Computed values

KSr2BiO5 in Immm was studied in MACE-MPA-0 (machine-learned potential), where its bulk modulus equals 76 GPa. The neutral point defect La_Pt in hexagonal CaLaPt2Ni6B2 in No. 191 (36-atom cell, from the pure elements) was studied in DFT-PBEsol, where its formation energy E_f equals 0.96 eV. tetragonal VFe2NiPt2 in No. 107 was studied in DFT-PBEsol, where its magnetic moment equals 1.02 μ_B/atom. orthorhombic Ru4Ni (010) in No. 71 (7.4 Å film) was studied in DFT-HSE06, where its density of electronic states g(E) within roughly 0.2 eV on either side of the Fermi level equals 0.916 states/eV per atom.